Calculated properties

| Compound | Case | Functional | Remark | Result |
|---|---|---|---|---|
| a-HfO₂ surface terminated by OH (6.7 nm⁻²), with Ru(PhEt)(Et-chd) anchored through Ru to the O of a surface O-H group whose H has moved to the Et-chd ligand | reaction Ru(PhEt)(Et-chd·H)* + H2 → RuH(PhEt)* + Et-chd·H2, 1.19 nm² slab cell, gas phase at 10 Pa | transition-state theory on r²SCAN+rVV10 | not checked against measurements; a lower path may exist; one patch of a glass that a learned potential made; the precursor's own reaction is doubtful; the saddle may be that of another motion | base-10 logarithm of the per-site net rate in s⁻¹ at 150 °C, assuming no competing reactions -8.4; base-10 logarithm of the per-site net rate in s⁻¹ at 250 °C, assuming no competing reactions -6.1; base-10 logarithm of the per-site net rate in s⁻¹ at 350 °C, assuming no competing reactions -4.5; base-10 logarithm of the per-site net rate in s⁻¹ at 450 °C, assuming no competing reactions -3.4 |
| bare TiN(100) | reaction Ru(chd)(CO)3 → Ru(chd)(CO)2* + CO* (Ru(chd)(CO)3 = tricarbonyl(1,3-cyclohexadiene)ruthenium) at a full inhibitor layer of 3-hexyne (bound by hexyne → C6H9* + ½ H2; 2.8 per nm²), less one molecule per cell,, 1.78 nm² cell, gas at 10 Pa | transition-state theory on optB88-vdW//r²SCAN+rVV10 | not checked against measurements; from a constrained structure, not a true saddle; the product can fall back, so it assumes a further step that takes 1 s; with estimated vibrations | base-10 logarithm of the per-site net rate in s⁻¹ at 150 °C, assuming no competing reactions -12.2; base-10 logarithm of the per-site net rate in s⁻¹ at 250 °C, assuming no competing reactions -12.8; base-10 logarithm of the per-site net rate in s⁻¹ at 350 °C, assuming no competing reactions -13.2 |
| bare W(110) surface | reaction [C6H5N]H* + Ru(EtCp)2 → [C6H5N]Ru(EtCp)* + EtCpH (Ru(EtCp)2 = bis(ethylcyclopentadienyl)ruthenium) at a full inhibitor layer of aniline (bound by aniline → C6H6N* + ½ H2; 2.7 per nm²), 1.48 nm² slab cell, gas phase at 10 Pa | transition-state theory on rev-vdW-DF2//r²SCAN+rVV10 | not checked against measurements; an upper limit; assumes that the by-product leaves freely; the final products' energy is unknown; with estimated vibrations | base-10 logarithm of the per-site net rate in s⁻¹ at 150 °C, assuming no competing reactions -28.8; base-10 logarithm of the per-site net rate in s⁻¹ at 250 °C, assuming no competing reactions -23.7; base-10 logarithm of the per-site net rate in s⁻¹ at 350 °C, assuming no competing reactions -20.1 |
| bare Cu(111) surface | reaction [C6H5N]H* + Cu(hfac)2 → [C6H5N]Cu(hfac)* + Hhfac (Cu(hfac)2 = bis(hexafluoroacetylacetonato)copper) at a full inhibitor layer of aniline (bound by aniline → C6H6N* + ½ H2; 5.4 per nm²), 1.48 nm² slab cell, gas phase at 10 Pa | transition-state theory on rev-vdW-DF2//r²SCAN+rVV10 | not checked against measurements; a lower path may exist; crowded by its periodic images; from a constrained structure, not a true saddle; the final products' energy is unknown; with estimated vibrations | base-10 logarithm of the per-site net rate in s⁻¹ at 150 °C, assuming no competing reactions -62.7; base-10 logarithm of the per-site net rate in s⁻¹ at 250 °C, assuming no competing reactions -50.9; base-10 logarithm of the per-site net rate in s⁻¹ at 350 °C, assuming no competing reactions -42.9 |
| hydroxylated SiO₂(101) in the α-cristobalite phase with 4.9 single (Q³) silanol sites per nm² | reaction O-H* + Hf(NEtMe)4 → O-Hf(NEtMe)3* + HNEtMe (Hf(NEtMe)4 = tetrakis(ethylmethylamido)hafnium), 1.63 nm² slab cell, gas phase at 10 Pa | transition-state theory on optB88-vdW//r²SCAN+rVV10 | r2SCAN+rVV10 missed its lab check on sticking probabilities; an upper limit; no saddle was found | base-10 logarithm of the per-site net rate in s⁻¹ at 150 °C, assuming no competing reactions 4.1; base-10 logarithm of the per-site net rate in s⁻¹ at 250 °C, assuming no competing reactions 4.1; base-10 logarithm of the per-site net rate in s⁻¹ at 350 °C, assuming no competing reactions 4.0; base-10 logarithm of the per-site net rate in s⁻¹ at 450 °C, assuming no competing reactions 4.0 |
| bare Ru(101̄0) surface | reaction Ru(EtCp)2 → Ru(EtCp)* + EtCp* (Ru(EtCp)2 = bis(ethylcyclopentadienyl)ruthenium), 0.92 nm² slab cell, gas phase at 10 Pa | transition-state theory on r²SCAN+rVV10 | this method missed its lab check on sticking probabilities; a higher saddle may lie on the way; crowded by its periodic images; its electronic state is in doubt; r2SCAN+rVV10's magnetism here may be an artefact; the adsorbed molecule has a nearly broken bond; the product can fall back, so it assumes a further step that takes 1 s; the saddle may be that of another motion; with estimated vibrations | base-10 logarithm of the per-site net rate in s⁻¹ at 150 °C, assuming no competing reactions 2.7; base-10 logarithm of the per-site net rate in s⁻¹ at 250 °C, assuming no competing reactions 2.2; base-10 logarithm of the per-site net rate in s⁻¹ at 350 °C, assuming no competing reactions 1.9; base-10 logarithm of the per-site net rate in s⁻¹ at 450 °C, assuming no competing reactions 1.6 |